First-principles data

compound & space group & theory & remark & energy of mixing from CdSiO3 and CdGeO3 in the R-3 structure [meV/atom] \\
\hline
Cd$_2$SiGeO$_6$ & R3, No. 146 & SCAN & doubtful: it includes the strain energy of another functional's geometry & 5.161 \\